Simulation summary

Q: What does r²SCAN give for a chemically disordered alloy of LuBiSn₂O₇ (space group Fd3̄m, No. 227) (remark: The cell didn't keep the structure that is given, since the atoms of one kind of site moved 0.22 Å together, so its values are those of a distorted form)?
A: The mixing energy is -4.5 meV/atom, the interaction parameter is -0.100 eV per shared site, the density is 8.41 g/cm³ and the volume above Vegard's law is 1.1 %.

Q: What does r²SCAN+rVV10 give for a chemically disordered alloy of Zn₀.₈₈₆Cd₀.₁₁₄Se (space group P6₃mc, No. 186)?
A: The mixing energy is 5.6 meV/atom, the interaction parameter is 0.110 eV per shared site, the density is 5.39 g/cm³ and the volume above Vegard's law is -0.1 %.